Relaxed structures from a DFT study of interstitial Pd in Zn2SnO4 (P4122)

They can include metastable forms and reference structures, such as a clean host or a free molecule. Learned potentials proposed many of the starting structures, and made any amorphous part.

A periodic cell (O64PdSn16Zn32, charge +1, atomic moments summing to 1 μB), relaxed in r2SCAN with forces of up to 0.24 eV/Å left:
113
Lattice="6.133 6.133 -8.6148 6.133 -6.133 -8.6148 -6.133 6.133 -8.6148" pbc="T T T"
Zn 4.695 6.166 -23.714
O 4.516 3.268 -21.658
O 4.435 6.184 -21.613
O 8.102 2.912 -21.305
Zn 5.943 5.163 -21.141
O 2.921 4.579 -19.472
O 2.931 1.62 -19.315
O 6.182 1.569 -19.336
Sn 7.592 3.027 -19.327
O 6.215 4.543 -19.335
O 2.902 7.708 -19.301
O 9.071 1.544 -19.244
Zn 4.527 4.565 -18.258
O 1.568 0.131 -17.343
O 7.671 0.064 -17.28
O 7.697 2.926 -17.277
O 1.572 2.95 -17.314
O 1.581 9.05 -17.337
O 4.538 0.068 -17.183
O 10.666 0.092 -17.204
Zn 6.118 1.37 -17.224
Sn 9.175 1.439 -17.199
Sn 3.073 1.48 -17.247
O 1.546 6.207 -17.248
O 4.554 6.191 -17.177
Sn 3.06 7.563 -17.239
O 4.562 2.935 -17.133
Zn 1.547 4.57 -16.139
Zn 7.674 4.56 -16.111
O -0.251 10.752 -15.55
O 3.192 1.572 -15.165
O 3.213 7.687 -15.17
Zn 4.737 0.009 -15.083
O -0.075 1.56 -15.109
O 6.059 1.561 -15.128
O 9.321 1.592 -15.139
Sn -1.44 3.075 -15.06
Sn 4.689 3.056 -15.062
Zn -1.407 6.132 -15.059
Zn 4.735 6.121 -15.065
O -0.108 7.74 -15.114
O 3.21 -1.56 -14.966
O 6.051 -1.553 -15.035
O 9.253 -1.538 -15
O 3.191 4.541 -14.97
O -0.068 4.58 -15.002
O 6.051 4.565 -15.003
Pd 0.876 9.864 -14.153
Zn 1.605 7.419 -14.072
Zn 1.561 1.549 -14.009
Zn 7.667 1.572 -13.993
O 4.652 -2.907 -12.998
O 4.582 -0.029 -12.961
O -1.585 3.238 -12.993
O 4.559 3.189 -12.994
O -1.582 6.097 -12.972
O 4.53 6.065 -12.961
Zn 6.14 -1.367 -12.929
Sn 9.133 -1.416 -12.934
O 7.659 -0.036 -12.852
Sn 3.067 4.646 -12.891
Zn -0.035 4.731 -12.893
Zn 6.115 4.767 -12.912
O 7.687 -2.917 -12.833
Sn 3.17 -1.442 -12.832
O 1.588 -0.103 -12.847
O 1.572 3.159 -12.824
O 7.704 3.218 -12.84
O 1.545 5.985 -12.83
Zn -1.566 7.731 -11.864
Zn 4.574 1.572 -11.82
Zn -1.604 1.66 -11.8
Zn 4.546 7.693 -11.836
Sn 7.548 -3.054 -10.764
O 2.934 -1.567 -10.787
O 6.181 -1.55 -10.803
Sn 1.412 3.032 -10.764
Sn 7.545 3.07 -10.786
O 0.047 4.54 -10.808
O 2.908 4.516 -10.832
O -3.22 4.559 -10.848
O 6.179 4.574 -10.813
O 6.175 -4.548 -10.715
Zn 1.471 -0.026 -10.668
Zn 7.484 0.006 -10.744
O 0.053 1.501 -10.737
O 2.908 1.533 -10.683
O 6.177 1.572 -10.692
Zn 1.373 6.113 -10.743
Zn -1.569 4.585 -9.692
Zn 4.563 4.587 -9.673
Zn 4.606 -1.563 -9.628
O 1.535 2.897 -8.701
Zn 6.105 -4.739 -8.618
O 1.544 0.043 -8.623
Zn -0.019 1.37 -8.609
Sn 3.034 1.41 -8.61
Zn 6.106 1.397 -8.609
O 4.476 2.891 -8.574
O 4.55 -3.203 -8.501
O 4.553 0.062 -8.524
O -1.597 2.93 -8.53
Zn -4.458 4.627 -7.777
Zn 1.496 4.57 -7.581
O -0.082 1.556 -6.513
O 3.144 1.569 -6.538
Sn -1.436 3.066 -6.457
Sn 4.539 3.087 -6.523
O 3.197 -1.567 -6.362
Zn 1.51 1.566 -5.366
Sn 3.049 -1.409 -4.3
O 1.543 -0.048 -4.247
Zn 1.351 0.027 -2.178

A periodic cell (O64PdSn16Zn32, charge +3, atomic moments summing to 1 μB), relaxed in r2SCAN with forces of up to 0.22 eV/Å left:
113
Lattice="6.133 6.133 -8.6148 6.133 -6.133 -8.6148 -6.133 6.133 -8.6148" pbc="T T T"
Zn 4.722 6.137 -23.711
Zn 6.138 4.808 -21.653
O 4.581 3.27 -21.641
O 4.548 6.059 -21.606
O 7.677 3.254 -21.439
Zn 4.551 7.661 -20.45
O 6.095 1.704 -19.47
O 2.993 4.439 -19.506
Pd 4.518 3.079 -19.387
Sn 7.671 3.075 -19.389
O 9.044 1.544 -19.326
O 2.995 1.716 -19.274
O 6.098 4.45 -19.304
O 2.89 7.713 -19.3
Zn 5.39 4.739 -17.464
O 1.542 2.917 -17.317
O 7.678 2.899 -17.338
O 1.527 6.228 -17.277
O 1.494 9.047 -17.306
O 10.671 0.046 -17.191
O 4.545 0.093 -17.176
Sn 3.009 1.418 -17.186
Sn 9.186 1.416 -17.236
Sn 3.023 7.622 -17.228
Zn 6.133 1.345 -17.131
O 4.579 2.883 -17.136
O 4.574 6.363 -17.082
Zn 1.546 4.576 -16.184
Zn 1.539 10.709 -16.188
O 5.976 4.583 -15.363
O 9.299 1.555 -15.175
Zn -1.38 6.06 -15.152
O 3.197 7.764 -15.157
Zn 4.724 0.017 -15.073
O -0.078 1.535 -15.149
O 3.166 1.59 -15.138
O 6.043 1.585 -15.086
Sn -1.453 3.03 -15.082
O -0.063 4.515 -15.053
Sn -1.479 9.226 -15.146
O -0.09 10.701 -15.081
O 3.165 -1.535 -14.993
O 6.057 -1.514 -15.019
Sn 4.651 3.058 -15.018
O 3.177 4.565 -14.989
Zn 4.753 6.228 -15.009
O -0.158 7.701 -14.796
Zn 1.508 1.573 -13.998
Zn 7.673 1.581 -13.982
Zn 1.662 7.734 -14.006
O -1.56 5.92 -13.079
O 4.521 -2.891 -13.005
Sn 9.145 -1.398 -12.981
O 4.539 -0.027 -12.978
O -1.632 3.15 -13.02
O 4.562 3.269 -12.993
Zn -0.02 4.619 -12.951
O 4.546 6.087 -12.989
Sn 3.052 -1.394 -12.931
Zn 6.106 -1.345 -12.925
O 7.627 3.238 -12.858
Sn 3.022 4.728 -12.93
O 7.676 -2.895 -12.848
O 1.523 -0.047 -12.841
O 7.678 -0.029 -12.833
O 1.562 3.211 -12.845
Zn 6.079 4.772 -12.84
O 1.506 6.116 -12.841
Zn -0.751 7.545 -12.693
Zn 4.549 1.587 -11.855
O -3.248 4.571 -10.866
O 2.91 4.564 -10.864
Sn 7.494 -3.057 -10.775
O 2.91 -1.524 -10.842
O 6.191 -1.521 -10.814
Zn 7.492 0.042 -10.767
Zn 1.393 0.062 -10.801
O 6.164 1.578 -10.752
Sn 1.421 3.075 -10.775
Sn 7.538 3.074 -10.775
O 0.048 4.582 -10.837
O 6.164 4.569 -10.799
Zn 1.399 6.088 -10.754
O 6.19 -4.591 -10.739
O 0.046 1.57 -10.713
O 2.91 1.586 -10.686
Zn 4.581 -1.557 -9.681
Zn -1.586 4.629 -9.723
Zn 4.548 4.565 -9.699
O 1.503 0.034 -8.71
Zn 6.077 1.377 -8.712
O 1.561 2.942 -8.704
O -4.594 6.185 -8.722
O 1.523 6.203 -8.713
Zn 6.102 -4.762 -8.628
O 4.543 0.066 -8.559
Sn 3.019 1.423 -8.62
Zn -0.021 1.535 -8.598
O 4.562 2.882 -8.557
O 4.52 -3.217 -8.55
O -1.632 3.006 -8.534
Zn 1.511 4.586 -7.554
Zn 1.665 -1.582 -7.541
O 3.179 1.588 -6.562
O -0.061 1.639 -6.496
Sn -1.452 3.123 -6.471
O 3.199 -1.61 -6.391
O 3.169 4.561 -6.414
Zn 1.55 1.582 -5.367
Sn 3.021 -1.469 -4.321
O 1.527 -0.074 -4.275
Zn -1.55 1.585 -3.26
Zn 1.351 -0.024 -2.173

A periodic cell (O160PdSn40Zn80, charge +2, atomic moments summing to 1.9 μB), relaxed in r2SCAN:
281
Lattice="6.133 12.266 -8.6148 6.133 12.266 8.6148 12.266 -6.133 -8.6148" pbc="T T T"
Zn 17.01 6.129 -15.076
O 18.322 7.725 -15.128
O 16.813 3.271 -13.03
O 16.817 6.096 -12.981
O 16.779 9.334 -12.973
Sn 15.304 4.74 -12.937
O 13.803 6.093 -12.858
Zn 18.347 10.912 -12.854
O 13.816 9.343 -12.823
O 19.966 9.35 -12.843
Zn 16.82 7.694 -11.82
O 15.189 4.56 -10.86
Zn 13.587 0.027 -10.816
Sn 13.675 3.097 -10.787
O 12.309 4.584 -10.829
Zn 13.637 6.149 -10.755
Sn 13.682 9.204 -10.753
Sn 19.821 9.197 -10.767
O 12.314 10.707 -10.815
O 15.176 10.692 -10.833
O 18.452 10.704 -10.806
Zn 19.775 12.268 -10.759
O 12.321 1.575 -10.704
O 15.182 1.612 -10.677
O 12.31 7.704 -10.704
O 15.179 7.713 -10.67
O 18.451 7.698 -10.712
O 18.462 13.828 -10.716
O 21.317 13.838 -10.686
Zn 10.691 4.585 -9.7
Zn 16.836 4.627 -9.696
Zn 10.706 10.681 -9.69
Zn 16.823 10.716 -9.683
O 13.916 0.041 -8.65
O 13.806 2.96 -8.7
O 13.831 6.203 -8.665
O 7.696 9.053 -8.689
O 13.835 9.069 -8.685
O 13.832 12.328 -8.656
O 19.961 12.33 -8.661
O 19.976 15.192 -8.695
Zn 12.226 -4.77 -8.589
O 10.71 0.055 -8.558
Zn 12.241 1.394 -8.625
Sn 15.318 1.568 -8.602
O 10.694 6.187 -8.559
Zn 12.257 7.513 -8.609
Zn 18.39 7.524 -8.611
Sn 9.196 7.561 -8.613
Sn 15.325 7.585 -8.601
O 7.66 12.328 -8.645
Zn 12.274 13.632 -8.612
Zn 18.392 13.648 -8.613
Sn 15.334 13.7 -8.601
Sn 21.455 13.703 -8.616
O 10.689 2.924 -8.544
O 16.825 6.21 -8.548
O 10.682 9.052 -8.525
O 16.82 9.071 -8.523
O 10.711 12.283 -8.541
O 16.834 12.326 -8.549
O 16.826 15.192 -8.524
Zn 19.94 10.71 -7.552
Zn 7.708 4.574 -7.548
Zn 13.826 4.617 -7.52
Zn 7.686 10.686 -7.527
Zn 13.827 10.714 -7.522
Zn 19.939 16.842 -7.546
Zn 13.584 -1.475 -7.341
O 9.343 1.576 -6.554
O 9.299 -4.579 -6.535
O 12.217 1.545 -6.543
O 15.505 1.562 -6.549
Sn 10.849 3.065 -6.476
Zn 10.892 6.132 -6.463
Zn 17.024 6.149 -6.451
O 6.042 7.681 -6.48
O 9.338 7.709 -6.547
O 12.206 7.694 -6.512
O 15.474 7.716 -6.532
O 18.341 7.708 -6.512
Sn 4.691 9.209 -6.476
Sn 10.832 9.192 -6.455
Sn 16.966 9.206 -6.453
Zn 17.025 12.271 -6.454
O 9.323 13.815 -6.502
O 12.239 13.789 -6.482
O 15.48 13.844 -6.533
O 18.338 13.84 -6.511
O 21.628 13.815 -6.528
Sn 16.962 15.34 -6.457
Zn 17.007 18.404 -6.46
Sn 10.753 -3.093 -6.418
O 9.29 -1.585 -6.357
Zn 10.792 0.028 -6.427
O 9.349 4.542 -6.39
O 12.214 4.565 -6.407
O 15.473 4.552 -6.369
O 6.066 10.703 -6.41
O 9.331 10.682 -6.375
O 12.212 10.685 -6.39
O 15.477 10.694 -6.363
O 18.349 10.701 -6.394
Zn 10.899 12.235 -6.44
Sn 10.869 15.261 -6.389
O 12.167 16.838 -6.415
O 15.454 16.823 -6.379
O 18.331 16.842 -6.402
O 21.587 16.817 -6.385
O 12.069 -1.549 -6.303
Zn 7.698 1.546 -5.39
Zn 13.818 1.568 -5.381
Zn 7.701 7.692 -5.398
Zn 13.821 7.693 -5.381
Zn 7.666 13.821 -5.366
Zn 13.858 13.81 -5.357
Zn 19.951 13.841 -5.402
Zn 19.917 19.974 -5.37
O 4.54 3.225 -4.397
O 10.717 3.191 -4.408
O 16.822 3.205 -4.38
Zn 6.217 4.735 -4.386
O 10.719 6.07 -4.366
O 16.834 6.077 -4.353
O 10.679 9.337 -4.387
O 16.833 9.341 -4.377
O 10.669 15.474 -4.36
O 16.814 15.481 -4.385
O 16.81 18.352 -4.364
Zn 6.113 -1.363 -4.295
Sn 9.165 -1.43 -4.284
O 13.821 -0.068 -4.282
O 10.66 -0.049 -4.338
Sn 9.236 4.682 -4.32
Sn 15.333 4.705 -4.298
Zn 12.278 4.753 -4.311
O 7.749 6.076 -4.287
O 13.837 6.075 -4.251
Sn 9.19 10.829 -4.306
Sn 15.333 10.828 -4.295
Zn 6.122 10.916 -4.31
Zn 12.266 10.881 -4.299
Zn 18.38 10.894 -4.306
O 10.695 12.198 -4.349
O 16.833 12.209 -4.346
O 19.961 12.212 -4.27
Sn 9.185 16.964 -4.292
Zn 12.264 17.026 -4.288
Sn 15.318 16.972 -4.311
Zn 18.376 17.045 -4.31
O 10.683 18.337 -4.344
O 13.814 18.346 -4.257
O 7.677 -0.05 -4.24
O 7.747 3.186 -4.237
O 13.854 3.2 -4.228
O 7.695 9.335 -4.224
O 13.847 9.335 -4.215
O 19.974 9.334 -4.224
O 7.689 12.205 -4.243
O 13.835 12.199 -4.234
O 13.828 15.477 -4.224
O 19.977 15.478 -4.231
O 4.565 6.035 -4.033
Zn 4.554 7.892 -3.252
Zn 4.571 1.578 -3.206
Zn 10.706 1.568 -3.219
Zn 10.722 7.692 -3.244
Zn 16.817 7.69 -3.224
Zn 10.699 13.797 -3.206
Zn 16.823 13.835 -3.238
Zn 10.701 19.966 -3.208
Zn 16.835 19.966 -3.229
O 2.887 4.601 -2.254
O 6.344 4.615 -2.308
Sn 7.597 3.053 -2.156
Sn 13.698 3.064 -2.155
O 9.114 4.533 -2.248
O 12.332 4.562 -2.211
O 15.192 4.551 -2.234
Zn 7.679 6.148 -2.183
Zn 13.635 6.133 -2.154
Sn 7.559 9.201 -2.161
Sn 19.798 9.167 -2.172
O 6.176 10.69 -2.213
O 9.047 10.689 -2.235
O 12.319 10.7 -2.202
O 15.192 10.681 -2.225
O 18.458 10.693 -2.186
Sn 13.691 15.334 -2.151
O 9.043 16.828 -2.233
O 12.318 16.835 -2.207
O 15.179 16.827 -2.24
Zn 7.5 0 -2.138
O 6.194 1.583 -2.094
O 9.069 1.566 -2.058
O 6.173 7.676 -2.102
O 9.065 7.721 -2.07
O 12.319 7.699 -2.094
O 15.187 7.711 -2.061
O 18.433 7.69 -2.057
Sn 13.689 9.199 -2.148
Zn 7.503 12.262 -2.146
Zn 13.635 12.262 -2.149
O 9.05 13.849 -2.068
O 12.32 13.833 -2.093
O 15.189 13.848 -2.074
Zn 13.64 18.4 -2.149
O 12.322 19.966 -2.101
O 15.185 19.979 -2.067
Sn 13.695 21.466 -2.149
O 2.913 1.588 -2.037
Zn 4.785 5.602 -1.974
Zn 10.735 4.571 -1.062
Zn 16.829 4.579 -1.081
Zn 10.698 10.717 -1.082
Zn 16.817 10.689 -1.061
Zn 10.699 16.841 -1.09
O 7.714 2.93 -0.084
O 1.655 2.999 -0.068
Pd 3.332 4.524 -0.113
O 7.698 6.212 -0.058
O 13.813 6.19 -0.057
O 4.574 6.306 -0.116
O 7.707 9.076 -0.087
O 13.837 9.061 -0.078
O 7.691 12.336 -0.053
O 13.833 12.325 -0.054
O 7.709 15.202 -0.081
O 13.841 15.194 -0.081
Sn 3.067 1.357 0.038
Zn 12.256 7.518 0.005
Zn 6.194 7.592 0.038
Sn 9.209 7.579 0.01
Sn 15.311 7.559 0.005
Zn 12.265 13.639 -0.001
Sn 9.195 13.706 -0.001
Sn 15.33 13.698 -0.011
O 10.696 18.469 0.02
O 13.819 18.462 -0.045
Zn 12.264 19.788 -0.007
O 10.695 6.196 0.058
O 16.81 6.184 0.068
O 4.57 9.114 0.1
O 10.678 9.076 0.09
O 16.818 9.053 0.115
O 10.692 12.333 0.056
O 10.681 15.206 0.087
O 10.682 21.324 0.08
O 4.576 2.813 0.162
Zn 7.673 4.577 1.063
Zn 7.698 10.735 1.087
Zn 13.799 10.708 1.075
O 6.077 7.709 2.101
O 9.327 7.728 2.075
O 12.186 7.709 2.102
O 12.21 13.838 2.099
O 9.331 13.864 2.07
Zn 10.891 18.387 2.066
O 3.211 4.548 2.196
Zn 4.793 6.17 2.233
Sn 4.716 9.227 2.178
Sn 10.822 9.214 2.163
O 6.084 10.718 2.223
O 9.33 10.708 2.249
O 12.194 10.712 2.217
Zn 10.885 12.272 2.16
Sn 10.836 15.325 2.151
O 9.371 16.876 2.224
O 12.196 16.851 2.206
Zn 7.689 13.808 3.219
Zn 7.709 7.709 3.252
O 10.675 9.352 4.234
Sn 9.194 10.85 4.321
Zn 6.132 10.901 4.326
O 10.685 12.232 4.264
Sn 9.171 16.958 4.261
O 7.703 9.354 4.398
O 7.692 12.224 4.384
O 6.185 10.7 6.42
O 9.047 10.699 6.394
Zn 7.499 12.254 6.477

A periodic cell (O160PdSn40Zn80, charge +4), relaxed in r2SCAN:
281
Lattice="6.133 12.266 -8.6148 6.133 12.266 8.6148 12.266 -6.133 -8.6148" pbc="T T T"
Zn 17.01 6.132 -15.079
O 18.34 7.702 -15.146
O 16.812 3.209 -12.999
O 16.83 6.084 -12.984
O 16.823 9.353 -13.015
Sn 15.326 4.714 -12.925
O 13.827 6.086 -12.87
Zn 18.386 10.893 -12.925
O 13.845 9.339 -12.843
Zn 16.847 7.7 -11.855
O 15.184 4.569 -10.856
O 15.213 10.681 -10.862
Sn 13.682 3.099 -10.766
O 12.311 4.594 -10.831
Zn 13.65 6.144 -10.769
Sn 13.71 9.183 -10.763
Sn 19.841 9.202 -10.774
O 12.348 10.715 -10.823
O 18.472 10.704 -10.834
Zn 19.781 12.271 -10.767
Zn 13.592 0.072 -10.74
O 12.296 1.605 -10.701
O 15.165 1.583 -10.674
O 12.322 7.707 -10.713
O 15.206 7.718 -10.683
O 18.467 7.71 -10.719
Zn 13.747 12.177 -10.731
O 18.459 13.832 -10.704
O 21.324 13.834 -10.682
Zn 10.706 4.589 -9.698
Zn 16.827 4.612 -9.705
Zn 10.704 10.699 -9.719
Zn 16.872 10.688 -9.688
O 13.835 0.068 -8.685
O 13.808 2.958 -8.694
O 13.836 6.208 -8.671
O 7.701 9.047 -8.695
O 13.856 9.069 -8.699
O 7.678 12.295 -8.726
O 13.841 12.316 -8.692
O 19.974 12.311 -8.666
O 19.969 15.182 -8.691
Zn 12.235 -4.758 -8.613
O 10.69 0.066 -8.568
Zn 12.247 1.4 -8.613
Sn 15.294 1.493 -8.598
O 10.698 6.195 -8.555
O 16.84 6.206 -8.553
Zn 12.267 7.511 -8.618
Zn 18.395 7.513 -8.616
Sn 9.199 7.564 -8.606
Sn 15.342 7.572 -8.608
O 10.702 12.338 -8.578
O 16.851 12.307 -8.553
Zn 18.417 13.631 -8.608
Sn 15.369 13.671 -8.591
Sn 21.463 13.697 -8.609
O 10.658 2.943 -8.537
O 16.786 2.994 -8.522
O 10.681 9.069 -8.539
O 16.84 9.065 -8.523
Zn 12.308 13.557 -8.533
O 16.805 15.192 -8.526
Zn 13.818 -1.554 -7.558
Zn 7.693 4.569 -7.561
Zn 19.932 10.701 -7.553
Zn 13.831 4.608 -7.527
Zn 7.676 10.678 -7.541
Zn 13.846 10.671 -7.519
Zn 19.958 16.841 -7.544
O 9.34 -4.546 -6.553
O 9.371 1.585 -6.558
O 9.347 13.881 -6.573
Sn 10.828 -3.061 -6.47
Zn 10.908 -0.001 -6.478
O 12.203 1.578 -6.522
O 15.442 1.62 -6.527
Sn 10.85 3.091 -6.478
Zn 10.911 6.155 -6.469
Zn 17.027 6.154 -6.451
O 6.068 7.694 -6.499
O 9.343 7.721 -6.537
O 12.215 7.719 -6.522
O 15.482 7.725 -6.537
O 18.362 7.709 -6.506
Sn 4.694 9.202 -6.452
Sn 10.838 9.212 -6.472
Sn 16.981 9.2 -6.452
Zn 10.883 12.246 -6.457
O 15.46 13.847 -6.538
O 18.345 13.814 -6.509
O 21.602 13.824 -6.529
O 12.194 13.856 -6.518
Zn 17.033 18.393 -6.461
O 9.327 -1.562 -6.383
O 12.213 -1.566 -6.414
O 9.319 4.552 -6.384
O 12.208 4.587 -6.398
O 15.46 4.591 -6.361
O 6.072 10.7 -6.41
O 9.337 10.712 -6.395
O 12.213 10.718 -6.422
O 15.489 10.698 -6.377
O 18.359 10.704 -6.385
Zn 17.03 12.256 -6.444
Sn 10.819 15.326 -6.417
Sn 16.988 15.317 -6.444
O 15.501 16.812 -6.369
O 18.343 16.824 -6.407
O 21.6 16.817 -6.379
Zn 7.863 1.582 -5.387
Zn 13.804 1.587 -5.372
Zn 7.695 7.736 -5.404
Zn 13.83 7.694 -5.389
Zn 7.651 13.833 -5.371
Zn 13.833 13.829 -5.354
Zn 19.956 13.864 -5.378
Zn 19.96 19.943 -5.405
O 10.681 -0.049 -4.379
O 10.665 3.205 -4.396
O 16.804 3.216 -4.381
Zn 6.168 4.834 -4.388
O 10.709 6.095 -4.368
O 16.838 6.079 -4.352
O 10.69 9.363 -4.401
O 16.835 9.353 -4.376
O 10.695 12.23 -4.386
O 16.827 12.213 -4.35
O 10.741 15.525 -4.39
O 16.798 15.466 -4.387
O 10.707 18.337 -4.373
O 16.813 18.333 -4.367
Zn 6.138 -1.557 -4.335
Sn 9.192 -1.429 -4.323
O 13.82 -0.049 -4.263
Sn 9.229 4.731 -4.335
Sn 15.326 4.718 -4.293
Zn 12.278 4.766 -4.306
O 4.567 6.066 -4.341
Sn 9.198 10.848 -4.318
Sn 15.328 10.834 -4.309
Zn 6.122 10.905 -4.314
Zn 12.262 10.89 -4.307
Zn 18.376 10.903 -4.3
O 7.7 12.22 -4.261
O 13.827 12.21 -4.262
Sn 9.177 16.986 -4.32
Sn 15.322 16.965 -4.302
Zn 18.393 17.04 -4.307
O 13.791 18.31 -4.286
O 7.656 -0.018 -4.206
O 7.703 3.243 -4.202
O 13.83 3.221 -4.214
O 4.604 3.252 -4.184
O 7.698 6.084 -4.24
O 13.829 6.091 -4.243
O 13.842 9.348 -4.227
O 7.713 9.354 -4.235
O 19.98 9.363 -4.213
O 19.946 12.245 -4.19
O 7.734 15.471 -4.233
O 13.792 15.504 -4.242
O 19.964 15.486 -4.22
Zn 12.235 17.042 -4.18
Zn 5.502 1.334 -4.07
Zn 10.763 1.551 -3.256
Zn 4.553 7.714 -3.207
Zn 10.727 7.717 -3.244
Zn 16.817 7.691 -3.241
Zn 10.701 13.823 -3.241
Zn 16.828 13.833 -3.229
Zn 16.833 19.925 -3.213
Zn 10.7 19.985 -3.222
O 9.075 16.822 -2.251
O 6.103 1.718 -2.221
Pd 4.549 3.068 -2.151
Sn 7.722 3.066 -2.155
O 3.051 4.412 -2.232
O 9.064 4.607 -2.24
O 12.322 4.564 -2.213
O 15.184 4.559 -2.226
Zn 13.64 6.138 -2.152
Zn 7.593 6.222 -2.211
Sn 7.565 9.226 -2.173
Sn 13.696 9.2 -2.159
O 6.186 10.711 -2.215
O 9.063 10.703 -2.244
O 12.325 10.709 -2.206
O 15.185 10.704 -2.234
O 18.478 10.739 -2.186
Zn 7.504 12.274 -2.164
Zn 13.653 12.257 -2.165
Sn 13.702 15.333 -2.153
O 12.33 16.833 -2.155
O 15.177 16.82 -2.234
O 9.072 1.528 -2.074
O 3.051 1.725 -2.068
Sn 13.703 3.069 -2.147
O 6.105 4.418 -2.085
O 6.203 7.695 -2.114
O 9.061 7.725 -2.082
O 12.319 7.704 -2.097
O 15.195 7.719 -2.072
O 18.476 7.667 -2.115
Sn 19.769 9.201 -2.149
O 12.33 13.832 -2.15
O 15.175 13.845 -2.072
O 9.077 13.852 -2.068
Zn 13.657 18.403 -2.134
O 12.314 19.939 -2.096
O 15.178 19.958 -2.066
Sn 13.683 21.443 -2.146
Zn 10.757 4.577 -1.059
Zn 16.817 4.559 -1.062
Zn 10.708 10.685 -1.088
Zn 16.817 10.715 -1.073
Zn 10.694 16.855 -1.078
Zn 5.502 4.809 -0.239
O 1.579 2.907 -0.085
O 4.606 2.884 -0.118
O 7.71 2.889 -0.109
O 7.64 6.147 -0.123
O 13.821 6.192 -0.058
O 7.7 9.057 -0.099
O 13.843 9.059 -0.093
O 7.697 12.32 -0.056
Zn 12.238 13.629 -0.12
O 7.738 15.201 -0.085
O 13.789 15.16 -0.062
Sn 3.017 1.377 0.018
Zn 12.257 7.509 -0.008
Sn 9.179 7.551 -0.012
Sn 15.325 7.563 -0.004
Zn 6.123 7.697 0.012
O 13.793 12.353 -0.018
Sn 9.182 13.686 0.001
Sn 15.323 13.7 -0.007
O 13.826 18.457 -0.035
Zn 12.259 19.772 0.006
O 10.673 6.181 0.054
O 16.826 6.19 0.05
O 4.587 6.375 0.148
O 10.662 9.045 0.07
O 16.827 9.063 0.071
O 10.71 12.332 0.062
O 10.739 15.149 0.078
O 10.689 18.44 0.08
O 10.688 21.309 0.094
Zn 7.866 4.554 1.066
Zn 7.668 10.706 1.075
Zn 13.817 10.69 1.059
O 5.995 4.56 1.785
O 9.306 7.674 2.048
O 12.2 7.683 2.088
O 6.072 7.754 2.116
Sn 10.805 9.16 2.138
Zn 10.867 12.173 2.08
O 9.352 13.861 2.084
Sn 10.813 15.343 2.105
O 3.22 4.54 2.216
Zn 4.74 6.232 2.224
Sn 4.675 9.243 2.166
O 9.307 10.647 2.225
O 12.202 10.648 2.178
O 6.071 10.72 2.22
O 12.187 16.814 2.212
Zn 10.878 18.425 2.153
O 9.345 16.787 2.271
O 12.124 13.846 2.518
Zn 7.68 7.691 3.236
Zn 7.691 13.82 3.259
O 10.656 9.273 4.211
O 10.731 12.027 4.157
Sn 9.173 10.781 4.301
Zn 6.118 10.884 4.308
Sn 9.15 17.026 4.296
O 7.684 9.32 4.4
O 7.715 12.205 4.391
O 6.163 10.664 6.409
O 9.041 10.686 6.376
Zn 7.452 12.199 6.441
